formula & space group & system & theory & work function [eV] \\
\hline
KCd2Sb2 & P4/nmm & (100) surface & r2SCAN+rVV10 & 3.79 \\
CeIrGe & Pnma & (210) surface & DFT (r2SCAN) & 3.23 \\
LuRh3B & Pm-3m & (110) surface & DFT (r2SCAN) & 4.15 \\
ZrNb5C4 & C2/m & (11-2) surface & DFT (LDA) & 4.10 \\
MnSi2 & P4/mmm & (100) surface & DFT (r2SCAN) & 4.17 \\
GdNi5 & P6/mmm & (11-21) surface & DFT (r2SCAN) & 4.11 \\
La6SbI8 & R-3 & (0001) surface & r2SCAN+rVV10 & 3.75 \\
Nb2Ni5Te6 & P-1 & (010) surface, nonmagnetic calculation & r2SCAN+rVV10 & 4.58 \\
ThGa2 & I41/amd & (103) surface & DFT (r2SCAN) & 4.11 \\
C15 CaPd2 & Fd-3m & (111) surface & DFT (r2SCAN) & 2.82 \\
Ca5Ga2N4 & Cmce & (100) surface & DFT (r2SCAN) & 2.55 \\
Hf2NbGe2 & P4/mbm & (100) surface & DFT (r2SCAN) & 3.98 \\
SbTe2 & P-3m1 & (11-20) surface & rev-vdW-DF2 & 4.65 \\
ZrCrSi & Pnma & (110) surface & DFT (r2SCAN) & 3.87 \\
Hf2CuGe4 & Cmcm & (101) surface & DFT (r2SCAN) & 4.29 \\
L11 PdPt & - & (01-15) surface & r2SCAN+rVV10 & 5.22 \\
Hf2Be2Ga & P4/mbm & (100) surface & DFT (r2SCAN) & 3.49 \\
FeSi-type MnSi & - & (110) surface & DFT (r2SCAN) & 4.93 \\
Zr8C3N2 & C2/m & (221) surface & DFT (r2SCAN) & 3.42 \\
Zr27AsTe26 & P-6m2 & (11-20) surface & DFT (r2SCAN) & 3.70 \\
CuAgAu2 & P4/mmm & (103) surface & DFT (LDA) & 5.17 \\
rocksalt CrC & - & (100) surface & DFT (PBEsol) & 4.78 \\
MoPd2 & Immm & (110) surface & DFT (r2SCAN) & 4.89 \\
LiPd2Ag3 & P4/mmm & (110) surface & DFT (r2SCAN) & 4.28 \\